Calculated properties

formula & symmetry & system & theory & volume [Å³ per atom] \\
\hline
Co2AgPd & P2/m & +1% uniaxial strain along [001] & PET-OMat-S (machine-learned potential) & 13.9 \\
LiNiP$_2$O$_7$ & C2 & - & r2SCAN & 10.0 \\